DFT results

DFT-PBEsol predicts that NpAl₂ [P6/mmm] has a ρ of 8.877 g cm⁻³, a ⟨d_NN⟩ of 2.757 Å, a cell length a of 4.747 Å, a unit-cell parameter c of 2.790 Å and a mean Al–neighbor distance (11 nearest neighbors) of 2.932 Å. Measurements on NpAl2 (Fd-3m) find a density of 8.189 g/cm³ (X-ray density).
DFT-r2SCAN gives Co6AlGa [P4/nmm] (2 + 2 superlattice) a magnetic moment per atom of 1.21 μB per atom.